At the r2SCAN level, 1T-chromium diselenide shows a density of states within about 0.2 eV of the Fermi level of 0.474 states/eV per atom, a mean Fermi velocity of 4.809 10⁵ m/s, a spin polarisation near the Fermi level of 53.69 % and a largest spin moment on one atom of 2.840 μB.